Simulation summary

K₁₆Cd₈OTe₁₅(010) surface in #31 / RPBE (remark: relaxed again to a volume 14% larger than its try's) / adsorption energy of H by RPBE -0.05 eV
Ba2Nd2Fe4O11 in Cmmm / r2SCAN+U (on a learned potential's structures, which DFT didn't relax again where its forces were small, with any size correction from that potential's own relaxations) / migration barrier for interstitial H in all three directions 1.18 eV